3C-SiC (F4̄3m, cubic), zinc on the carbon site, q = +4, Zn relaxed off-site to a vacancy–interstitial-like geometry, no electron–phonon scattering, defect density 1e20 cm⁻³
functional: r2SCAN + T-matrix and Boltzmann transport
remark: this method missed its lab check on dopants that give free carriers; the defect's scattering is probably a little low; may not be converged in the phonon mesh
lattice thermal conductivity at 300 K (with only the defect's force-constant change): 212 W/(m K)

rhombohedral zinc indium gallium oxide (ZnInGaO₄) (R3m, rhombohedral), modeled as an ordered crystal, orientational average
functional: r2SCAN + Boltzmann transport (3- and 4-phonon and isotope scattering)
remark: not checked against measurements; the real, disordered material conducts heat much less well
lattice thermal conductivity at 300 K (free paths limited by boundaries to 20 nm): 5.77 W/(m K)
lattice thermal conductivity at 300 K (free paths limited by boundaries to 100 nm): 10.4 W/(m K)
lattice thermal conductivity at 300 K (free paths limited by boundaries to 1000 nm): 17.7 W/(m K)